compound  system  theory  remark  result
wurtzite BeO with Mg on 41.7% of the cation sites  stress-free, one quasi-random Be28Mg20O48 cell, single domain  DFT-PBEsol  not checked against measurements  piezoelectric constant e33 1.97 C/m²; piezoelectric constant e31 -0.50 C/m²; piezoelectric constant e15 -0.22 C/m²; piezoelectric constant e31,f of a clamped film -1.55 C/m²
wz-AlN with a cation-site Er concentration of 50%  cell and ions relaxed to zero stress, one Al24Er24N48 SQS cell, single ferroelectric domain  DFT (LDA)  not checked against measurements  piezoelectric constant e33 2.86 C/m²; piezoelectric constant e31 -0.71 C/m²; piezoelectric constant e15 -0.23 C/m²; piezoelectric constant e31,f of a clamped film -2.84 C/m²
polar orthorhombic (Pca21) HfO2 with Sr on 3.12% of the cation sites and compensating vacancies on 1.56% of the O sites  (001) film at -2% biaxial strain, one quasi-random Hf31SrO63 cell, single domain, axis 1 the long one and 3 along the polarization as counted from fluorite  DFT-PBEsol  not checked against measurements  piezoelectric constant e33 -0.80 C/m²; piezoelectric constant e31 -0.79 C/m²; piezoelectric constant e32 -1.52 C/m²; piezoelectric constant e15 -0.03 C/m²; piezoelectric constant e24 0.72 C/m²
zinc- and titanium-codoped wurtzite Al0.67Sc0.33N, with 2.08% and 2.08% of cation sites occupied, respectively  cell and ions relaxed to zero stress, one Al30Sc16TiZnN48 SQS cell, single ferroelectric domain  DFT-r2SCAN  not checked against measurements  piezoelectric constant e33 2.53 C/m²; piezoelectric constant e31 -0.69 C/m²; piezoelectric constant e15 -0.22 C/m²; piezoelectric constant e31,f of a clamped film -2.31 C/m²
wurtzite Al0.75Sc0.25N co-doped with Zn on 4.17% of cation sites and O on 4.17% of anion sites  cell and ions relaxed to zero stress, one Al34Sc12Zn2N46O2 SQS cell, single ferroelectric domain  DFT-r2SCAN  not checked against measurements  piezoelectric constant e33 2.17 C/m²; piezoelectric constant e31 -0.68 C/m²; piezoelectric constant e15 -0.27 C/m²; piezoelectric constant e31,f of a clamped film -1.77 C/m²
magnesium- and titanium-codoped wurtzite AlN, with 8.33% and 8.33% of cation sites occupied, respectively  (0001) film, +3% biaxial strain, one Al40Mg4Ti4N48 SQS, single-domain  DFT (LDA)  not checked against measurements  piezoelectric constant e33 3.00 C/m²; piezoelectric constant e31 -0.55 C/m²; piezoelectric constant e15 -0.12 C/m²; piezoelectric constant e31,f of a clamped film -2.40 C/m²
calcium- and hafnium-codoped wurtzite AlN, with 16.7% and 16.7% of cation sites occupied, respectively  (0001) film, -2% biaxial strain, one Al32Ca8Hf8N48 SQS, single-domain  r²SCAN+rVV10  not checked against measurements  piezoelectric constant e33 1.31 C/m²; piezoelectric constant e31 -0.83 C/m²; piezoelectric constant e15 -0.49 C/m²; piezoelectric constant e31,f of a clamped film -1.44 C/m²
beryllium- and hafnium-codoped wurtzite GaN, with 25% and 25% of cation sites occupied, respectively  cell and ions relaxed to zero stress, one Ga24Be12Hf12N48 SQS cell, single ferroelectric domain  DFT-PBEsol  not checked against measurements  piezoelectric constant e33 1.71 C/m²; piezoelectric constant e31 -0.40 C/m²; piezoelectric constant e15 -0.13 C/m²; piezoelectric constant e31,f of a clamped film -1.22 C/m²
wz-GaN with a cation-site Lu concentration of 8.33%  (0001) film, -3% biaxial strain, one Ga44Lu4N48 SQS, single-domain  DFT-r2SCAN  not checked against measurements  piezoelectric constant e33 0.44 C/m²; piezoelectric constant e31 -0.66 C/m²; piezoelectric constant e15 -0.45 C/m²; piezoelectric constant e31,f of a clamped film -0.79 C/m²
calcium- and titanium-codoped wurtzite AlN, with 16.7% and 16.7% of cation sites occupied, respectively  (0001) film, 0% biaxial strain, one Al32Ca8Ti8N48 SQS, single-domain  DFT-PBEsol  not checked against measurements  piezoelectric constant e33 1.62 C/m²; piezoelectric constant e31 -0.61 C/m²; piezoelectric constant e15 -0.31 C/m²; piezoelectric constant e31,f of a clamped film -1.43 C/m²
polar orthorhombic HfO2 with Ti substituting for 6.25% of the cations  (001) layer strained biaxially by +1%, random alloy modelled by a single Hf30Ti2O64 SQS, no domain walls, long axis as 1 and polarization direction as 3, fluorite taken as the nonpolar reference  DFT-PBEsol  not checked against measurements  piezoelectric constant e33 -2.01 C/m²; piezoelectric constant e31 -3.13 C/m²; piezoelectric constant e32 -2.07 C/m²; piezoelectric constant e15 -0.61 C/m²; piezoelectric constant e24 0.52 C/m²
polar Pca2₁ ZrO2 with cation-site fractions of 6.25% La and 3.12% Mo  stress-free, one Zr29La2MoO64 SQS, monodomain, 1 = long axis, 3 = polarization direction with fluorite as the nonpolar reference  DFT-HSE06  not checked against measurements  piezoelectric constant e33 -1.46 C/m²; piezoelectric constant e31 -2.34 C/m²; piezoelectric constant e32 -1.79 C/m²; piezoelectric constant e15 -0.43 C/m²; piezoelectric constant e24 0.58 C/m²
polar Pca2₁ HfO2 with cation-site fractions of 12.5% La and 12.5% Ta  stress-free, one Hf24La4Ta4O64 SQS, monodomain, 1 = long axis, 3 = polarization direction with fluorite as the nonpolar reference  r²SCAN+rVV10  not checked against measurements; the polar phase is strongly distorted  piezoelectric constant e33 -2.71 C/m²; piezoelectric constant e31 -2.47 C/m²; piezoelectric constant e32 -1.77 C/m²; piezoelectric constant e15 -0.43 C/m²; piezoelectric constant e24 0.70 C/m²
wz-GaN with a cation-site B concentration of 8.33%  (0001) film, -2% biaxial strain, one Ga44B4N48 SQS, single-domain  r²SCAN+rVV10  not checked against measurements  piezoelectric constant e33 0.25 C/m²; piezoelectric constant e31 -0.60 C/m²; piezoelectric constant e15 -0.39 C/m²; piezoelectric constant e31,f of a clamped film -0.66 C/m²
polar orthorhombic (Pca21) ZrO2 with S on 6.25% of the anion sites  σ = 0, Zr32O60S4 simulation cell, monodomain, direction 1 = longest axis, direction 3 = +P defined from the fluorite structure  DFT-PBEsol  not checked against measurements  piezoelectric constant e33 -1.69 C/m²; piezoelectric constant e31 -1.11 C/m²; piezoelectric constant e32 -2.21 C/m²; piezoelectric constant e15 -0.31 C/m²; piezoelectric constant e24 0.55 C/m²
wz-Al0.67Sc0.33N with Si and compensating vacancies on 12.5% and 4.17% of the cation lattice sites, respectively  cell and ions relaxed to zero stress, one Al24Sc16Si6N48 SQS cell, single ferroelectric domain  DFT-PBEsol  not checked against measurements  piezoelectric constant e33 2.30 C/m²; piezoelectric constant e31 -0.51 C/m²; piezoelectric constant e15 -0.28 C/m²; piezoelectric constant e31,f of a clamped film -1.84 C/m²